Calculated properties

[MACE-MPA-0 (machine-learned potential)] Mg6SeTe5 in Cmmm, +2.4% (001) biaxial strain: lowest q = 0 optical phonon frequency ν_opt (minus sign if imaginary) = -110.5 cm^-1
[PBE+D3(BJ)] F2Na4Se2Sr in P4/mmm: lowest q = 0 optical phonon frequency ν_opt (minus sign if imaginary) = -25.87 cm^-1
[DFT (PBE)] O4SiTi in F-43m: lowest q = 0 optical phonon frequency ν_opt (minus sign if imaginary) = 21.50 cm^-1, mean clamped-ion dielectric constant = 2.600, mean long-wavelength refractive index = 1.612, optical birefringence (extraordinary minus ordinary) = 0.000
[PBE+D3(BJ)] O4TiW in P-6m2, using the WMoO4 cell parameters: lowest q = 0 optical phonon frequency ν_opt (minus sign if imaginary) = -213.9 cm^-1
[PET-OMat-S (machine-learned potential)] TiNiSi2 in P4/mmm, +3% biaxial strain in the (001) plane: lowest q = 0 optical phonon frequency ν_opt (minus sign if imaginary) = 91.89 cm^-1
[r2SCAN meta-GGA] Rh2Th in P6_3/mmc, at 3 gigapascals: lowest q = 0 optical phonon frequency ν_opt (minus sign if imaginary) = 63.29 cm^-1
[r²SCAN+D3(BJ)-ATM] CdTe3Zn2 in I-4m2: lowest q = 0 optical phonon frequency ν_opt (minus sign if imaginary) = 40.41 cm^-1
[GFN1-xTB (tight binding)] InN in F-43m, +3% biaxial strain in the (111) plane, other dimensions held: lowest q = 0 optical phonon frequency ν_opt (minus sign if imaginary) = 395.2 cm^-1
[DFT (PBEsol)] rutile IrO2: lowest q = 0 optical phonon frequency ν_opt (minus sign if imaginary) = 177.3 cm^-1
[PET-OMat-S (machine-learned potential)] Hf2Au in I4/mmm, +1.5% biaxial strain in the (001) plane: lowest q = 0 optical phonon frequency ν_opt (minus sign if imaginary) = 72.27 cm^-1
[DFT (PBEsol)] BeS4Zn3 in P3m1: lowest q = 0 optical phonon frequency ν_opt (minus sign if imaginary) = 60.85 cm^-1, mean clamped-ion dielectric constant = 5.827, mean long-wavelength refractive index = 2.414, optical birefringence (extraordinary minus ordinary) = 0.049
[PET-OMat-S (machine-learned potential)] AlGaLi2O4 in C2/m: lowest q = 0 optical phonon frequency ν_opt (minus sign if imaginary) = 206.0 cm^-1
[MACE-MPA-0 (machine-learned potential)] CaO3Ti in Pm-3m, using the SrTiO3 cell parameters: lowest q = 0 optical phonon frequency ν_opt (minus sign if imaginary) = -163.4 cm^-1
[PET-OMat-S (machine-learned potential)] Y6ScInN8 in C2/m: lowest q = 0 optical phonon frequency ν_opt (minus sign if imaginary) = 89.58 cm^-1
[PET-OMat-S (machine-learned potential)] Ge2LaNi2 in I4/mmm, -1% [001] uniaxial strain: lowest q = 0 optical phonon frequency ν_opt (minus sign if imaginary) = 47.80 cm^-1
[r2SCAN meta-GGA] MgI2, sheet: lowest q = 0 optical phonon frequency ν_opt (minus sign if imaginary) = 62.26 cm^-1
[DFT-LDA] GaS2Tl, 2D form, isotropic in-plane strain of +1%: lowest q = 0 optical phonon frequency ν_opt (minus sign if imaginary) = 46.09 cm^-1
[SevenNet-0 (machine-learned potential)] LuO4Ta in P-4m2: lowest q = 0 optical phonon frequency ν_opt (minus sign if imaginary) = -121.8 cm^-1
[PET-MAD-S 1.6 (machine-learned potential)] AsBInSb in R3m (remark: doubtful: it relaxed to a cell whose proportions differ from the given one's by over 8%): lowest q = 0 optical phonon frequency ν_opt (minus sign if imaginary) = 28.29 cm^-1
[r²SCAN+D4] AgBiISb in R3m: lowest q = 0 optical phonon frequency ν_opt (minus sign if imaginary) = 36.23 cm^-1
[DFT-LDA] KCuH3 in Pm-3m: lowest q = 0 optical phonon frequency ν_opt (minus sign if imaginary) = 203.4 cm^-1
[DFT (PBEsol)] HfO3Sr in Imma: lowest q = 0 optical phonon frequency ν_opt (minus sign if imaginary) = 72.48 cm^-1, mean clamped-ion dielectric constant = 4.435, mean long-wavelength refractive index = 2.106
[r2SCAN meta-GGA] Ti2Ag in I4/mmm, +3% uniaxial strain along [110]: lowest q = 0 optical phonon frequency ν_opt (minus sign if imaginary) = 126.5 cm^-1
[PET-MAD-S 1.6 (machine-learned potential)] MgHg2Zn5Te8 in P3m1: lowest q = 0 optical phonon frequency ν_opt (minus sign if imaginary) = 15.41 cm^-1
[DFT (PBEsol)] CuAu-I-type AsGa2Sb, (100) in-plane biaxial strain of +1.6%, no out-of-plane cell relaxation: lowest q = 0 optical phonon frequency ν_opt (minus sign if imaginary) = 62.14 cm^-1
[GFN1-xTB (tight binding)] GeSi in P6_3mc, -1.5% (11-20) biaxial strain: lowest q = 0 optical phonon frequency ν_opt (minus sign if imaginary) = 45.26 cm^-1
[PET-OMat-S (machine-learned potential)] HfZr2NbO8 in P-4m2: lowest q = 0 optical phonon frequency ν_opt (minus sign if imaginary) = 14.43 cm^-1
[revPBE] Ag2SrZn2 in I4/mmm (remark: doubtful: it relaxed to a cell whose proportions differ from the given one's by over 8%): lowest q = 0 optical phonon frequency ν_opt (minus sign if imaginary) = 49.97 cm^-1
[PBE+D3(BJ)] BrClCs2 in P4/mmm, +2.4% (001) biaxial strain: lowest q = 0 optical phonon frequency ν_opt (minus sign if imaginary) = 31.99 cm^-1
[DFT (PBEsol)] Al3GaO6 in R-3: lowest q = 0 optical phonon frequency ν_opt (minus sign if imaginary) = 211.4 cm^-1, mean clamped-ion dielectric constant = 3.376, mean long-wavelength refractive index = 1.837, optical birefringence (extraordinary minus ordinary) = 0.020
[PBE+D3(BJ)-ATM] In2GaAlO6 in P-6m2: lowest q = 0 optical phonon frequency ν_opt (minus sign if imaginary) = 86.49 cm^-1
[DFT (PBE)] GaInN2 in P3m1, (0001) in-plane biaxial strain of +2%, no out-of-plane cell relaxation: lowest q = 0 optical phonon frequency ν_opt (minus sign if imaginary) = 108.6 cm^-1